{"compound": "HfV4C3", "space_group": "P63/mmc", "system": "-1% uniaxial strain along [0001]", "method": "GGA-PBEsol", "density of states within about 0.4 eV of the Fermi level [states/eV per atom]": 0.694, "energy relative to the unstrained cell [meV/atom]": 1.144, "uniaxial stress, positive in tension [GPa]": -3.289}